NaAgF5 (space group C2/c) by r²SCAN → Bader partial charge averaged over Na sites 0.93 e, Bader partial charge averaged over Ag sites 1.84 e, Bader partial charge averaged over F sites -0.55 e
CaPaF6 (space group Fm-3m) by r²SCAN → electric field gradient Vzz at Ca 0.00 ×10²¹ V/m², electric field gradient Vzz at Pa 0.00 ×10²¹ V/m², electric field gradient Vzz at F 3.06 ×10²¹ V/m², η of the EFG at F 0.00